Simulation summary

## wurtzite aluminum nitride [P6₃mc, no. 186], substitutional magnesium impurity at the aluminum site neighboring hydrogen in an interstitial position, charge -1, spin 1/2, about Cs symmetry, nucleus: N with 4 Al at 1.89 to 1.92 Å, 2.32 Å from the atom with the most spin
HSE06 results
remark: this charge is never the stable one
¹⁴N A-tensor eigenvalue of smallest magnitude: 5.83 MHz
principal component of A(¹⁴N) with the second-largest magnitude: 5.89 MHz
largest-magnitude principal value of the ¹⁴N hyperfine tensor: 14.7 MHz
part of the ¹⁴N hyperfine constant a_iso due to core-electron spin polarization: -2.60 MHz